shorted metal-ferroelectric-metal structure of Pca2_1 Hf₀.₅Zr₀.₅O₂(001) with V-terminated VN(111) as top and bottom electrodes, 8 cation planes thick, ordered alloy, rock-salt VN strained to fit the film, abrupt single-domain model, polarization counted from cubic fluorite, polarized from bottom to top, with one O moved from the film's outermost layer into the electrode at the bottom interface, one per 79 Å², neutral cell by r2SCAN+rVV10 (remark: not checked against measurements; an electrode reconstructed; the defect may be spread over several sites) => electrons transferred from defect to bottom-electrode atoms (Bader) 0.21, ΔNe (Bader, defect to top electrode's own atoms) -0.10, Bader atomic charge of the relocated O -1.31 e, penetration depth of the moved O into the electrode, measured from its first metal plane 1.05 Å